Crystal & Space group & System & Theory & Remark & Result \\
\hline
alpha-Al₂O₃ & #167 & N_O–Vac_Al complex, charge -3, spin 1/2, about C1 symmetry, nucleus: O with 3 Al at 1.76 to 1.85 Å, 2.7 Å from the atom with the most spin & hybrid DFT (HSE06) & - & isotropic ¹⁷O hyperfine coupling a -8.26 MHz; axial ¹⁷O hyperfine coupling b (A∥ = a + 2b) -2.78 MHz; quadrupole coupling eQVzz/h of ¹⁷O 3.44 MHz; field-gradient asymmetry η 0.46; net spin on the atom (in its Voronoi cell) 0.015 electrons; net s spin on the atom (in its PAW sphere) 0.001 electrons \\
monoclinic HfZrO₄ & #7 & La_Hf, polar orthorhombic phase, Hf and Zr in alternate (001) planes, charge +1, spin 1, about C1 symmetry, nucleus: O with 1 Hf at 2.01 Å, 1 Zr at 2.15 Å, 1 O at 2.31 Å and 1 La at 2.49 Å, 2.31 Å from the atom with the most spin & DD-PBE0 on HSE06 geometries & a lower, rearranged state exists; the defect's images may have set the spin's place & isotropic ¹⁷O hyperfine coupling a -20.1 MHz; axial ¹⁷O hyperfine coupling b (A∥ = a + 2b) -28.0 MHz; quadrupole coupling eQVzz/h of ¹⁷O -5.54 MHz; net spin on the atom (in its Voronoi cell) 0.346 electrons \\
monoclinic HfO₂ & - & Cu_Hf, charge 0, spin 1/2, about C1 symmetry, nucleus: O with 1 Cu at 1.86 Å and 2 Hf at 2.13 to 2.17 Å, 2.77 Å from the atom with the most spin & DD-PBE0 on HSE06 geometries & a lower, rearranged state exists & isotropic ¹⁷O hyperfine coupling a -6.55 MHz; axial ¹⁷O hyperfine coupling b (A∥ = a + 2b) -4.43 MHz; quadrupole coupling eQVzz/h of ¹⁷O -7.24 MHz; net spin on the atom (in its Voronoi cell) 0.025 electrons \\
low quartz (SiO₂) & - & Auᵢ, charge 0, spin 1/2, about C1 symmetry, nucleus: O with 2 Si at 1.62 to 1.70 Å, 2.58 Å from the atom with the most spin & r2SCAN on HSE06 geometries & this charge is never the stable one; in a test radical the isotropic part was over 25% off the all-electron value & isotropic ¹⁷O hyperfine coupling a -71.6 MHz; axial ¹⁷O hyperfine coupling b (A∥ = a + 2b) -25.2 MHz \\
B4 ZnO & - & Vac_O, charge +1, spin 1/2, about C3v symmetry, nucleus: O with 4 Zn at 1.92 to 2.01 Å, 3.25 Å from the atom with the most spin, mean of 9 alike & r2SCAN on HSE06 geometries & this charge is never the stable one; in a test radical the isotropic part was over 25% off the all-electron value & isotropic ¹⁷O hyperfine coupling a -13.5 MHz; axial ¹⁷O hyperfine coupling b (A∥ = a + 2b) -3.94 MHz \\
monoclinic InGaZnO₄ & #10 & Fe_Ga, Ga and Zn ordered in rows, charge 0, spin 5/2, about Cs symmetry, nucleus: O with 1 Ga at 1.87 Å, 2 Zn at 1.98 Å and 1 Fe at 2.17 Å, 2.17 Å from the atom with the most spin & hybrid DFT (HSE06) & - & isotropic ¹⁷O hyperfine coupling a -7.42 MHz; axial ¹⁷O hyperfine coupling b (A∥ = a + 2b) -2.79 MHz; net spin on the atom (in its Voronoi cell) 0.066 electrons; net s spin on the atom (in its PAW sphere) 0.005 electrons; net p spin on the atom (in its PAW sphere) 0.054 electrons \\
beta-Ga2O3 & C2/m & Al on Ga's site next to interstitial O, charge +1, spin 1/2, on the Ga site with 6 O at a mean 2.00 Å, about C1 symmetry, nucleus: O with 3 Ga at 1.89 to 2.09 Å and 1 Al at 1.96 Å, 2.54 Å from the atom with the most spin & r2SCAN on HSE06 geometries & in a test radical the isotropic part was over 25% off the all-electron value & isotropic ¹⁷O hyperfine coupling a -3.27 MHz; axial ¹⁷O hyperfine coupling b (A∥ = a + 2b) -3.27 MHz \\
sinoite (Si₂N₂O) & - & O_N–Vac_Si complex, charge 0, spin 1/2, about C1 symmetry, nucleus: O with 2 Si at 1.62 to 1.64 Å, 2.73 Å from the atom with the most spin & r2SCAN on HSE06 geometries & in a test radical the isotropic part was over 25% off the all-electron value & isotropic ¹⁷O hyperfine coupling a -16.6 MHz; axial ¹⁷O hyperfine coupling b (A∥ = a + 2b) -2.76 MHz \\
bixbyite In₂O₃ & #206 & Co_In, charge 0, spin 2, on the In site with 6 O at a mean 2.18 Å, about S6 symmetry, nucleus: O with 4 In at 2.14 to 2.21 Å, 4.52 Å from the atom with the most spin, mean of 6 alike & DD-PBE0 on HSE06 geometries & - & isotropic ¹⁷O hyperfine coupling a -0.36 MHz; axial ¹⁷O hyperfine coupling b (A∥ = a + 2b) -0.29 MHz; quadrupole coupling eQVzz/h of ¹⁷O 1.32 MHz; net spin on the atom (in its Voronoi cell) 0.005 electrons \\
HfSiO4 & I41/amd & vacancy of O, charge -3, spin 1/2, about Cs symmetry, nucleus: O with 1 Si at 1.77 Å and 2 Hf at 2.09 to 2.20 Å, 3.76 Å from the atom with the most spin & DD-PBE0 on HSE06 geometries & the state is in doubt & isotropic ¹⁷O hyperfine coupling a 2.00 MHz; axial ¹⁷O hyperfine coupling b (A∥ = a + 2b) -1.62 MHz; quadrupole coupling eQVzz/h of ¹⁷O -2.97 MHz; net spin on the atom (in its Voronoi cell) 0.016 electrons \\
anatase TiO₂ & #141 & Cu_Ti, charge 0, spin 3/2, about C2v symmetry, nucleus: O with 1 Cu at 2.02 Å and 2 Ti at 2.10 Å, 2.02 Å from the atom with the most spin & hybrid DFT (HSE06) & a lower, rearranged state exists & isotropic ¹⁷O hyperfine coupling a -29.2 MHz; axial ¹⁷O hyperfine coupling b (A∥ = a + 2b) -39.9 MHz; quadrupole coupling eQVzz/h of ¹⁷O -13.3 MHz; field-gradient asymmetry η 0.11; net spin on the atom (in its Voronoi cell) 1.006 electrons; net s spin on the atom (in its PAW sphere) 0.018 electrons \\
rock-salt MgO & - & Vac_Mg–Vac_O complex, charge -1, spin 1/2, about C4v symmetry, nucleus: O with 6 Mg at 2.09 to 2.11 Å, 6.33 Å from the atom with the most spin, mean of 4 alike & DD-PBE0 on HSE06 geometries & - & isotropic ¹⁷O hyperfine coupling a -1.14 MHz; axial ¹⁷O hyperfine coupling b (A∥ = a + 2b) -0.12 MHz; quadrupole coupling eQVzz/h of ¹⁷O 0.10 MHz; net spin on the atom (in its Voronoi cell) 0.001 electrons \\
tetragonal SrTiO₃ & - & Vac_O–Vac_Sr complex, charge +1, spin 1/2, on the O site with 4 Sr and 2 Ti at a mean 2.49 Å, about C1 symmetry, nucleus: O with 2 Ti at 1.86 to 1.95 Å and 3 Sr at 2.76 to 2.84 Å, 2.68 Å from the atom with the most spin & DD-PBE0 on HSE06 geometries & this charge is never the stable one; some of the distortion may be the host's own & isotropic ¹⁷O hyperfine coupling a -1.72 MHz; axial ¹⁷O hyperfine coupling b (A∥ = a + 2b) -3.01 MHz; quadrupole coupling eQVzz/h of ¹⁷O -0.90 MHz; net spin on the atom (in its Voronoi cell) 0.015 electrons \\
hexagonal GeO₂ & - & Vac_O–Hᵢ complex, charge 0, spin 1/2, about C1 symmetry, nucleus: O with 2 Ge at 1.73 to 1.79 Å, 1.79 Å from the atom with the most spin & PBEsol on HSE06 geometries & this charge is never the stable one & isotropic ¹⁷O hyperfine coupling a -104 MHz; axial ¹⁷O hyperfine coupling b (A∥ = a + 2b) -11.8 MHz; quadrupole coupling eQVzz/h of ¹⁷O -7.05 MHz; net spin on the atom (in its Voronoi cell) 0.085 electrons \\
monoclinic ZrO2 & P21/c & Si on Zr's site, charge -1, spin 1/2, about C1 symmetry, nucleus: O with 3 Zr at 2.06 to 2.17 Å, 2.82 Å from the atom with the most spin & DD-PBE0 on HSE06 geometries & - & isotropic ¹⁷O hyperfine coupling a -25.5 MHz; axial ¹⁷O hyperfine coupling b (A∥ = a + 2b) -2.36 MHz; quadrupole coupling eQVzz/h of ¹⁷O -0.91 MHz; net spin on the atom (in its Voronoi cell) 0.033 electrons \\
beta-Si₃N₄ & - & O_N–Oᵢ complex, charge 0, spin 1/2, on the N site with 3 Si at a mean 1.73 Å, about Cs symmetry, nucleus: O with 2 Si at 1.65 Å, part of the defect, 4.56 Å from the atom with the most spin & r2SCAN on HSE06 geometries & in a test radical the isotropic part was over 25% off the all-electron value & isotropic ¹⁷O hyperfine coupling a -0.05 MHz; axial ¹⁷O hyperfine coupling b (A∥ = a + 2b) -0.13 MHz \\